Calculations on the (10-10) surface plane of manganese monosulfide (MnS) (space group P63/mmc) with DFT-r2SCAN yield an E_surf of 0.71 J m⁻².

With DFT-r2SCAN, we obtain for monoclinic Cu2SiS3 (space group Cc) a net magnetic moment μ of 0.00 Bohr magnetons per atom.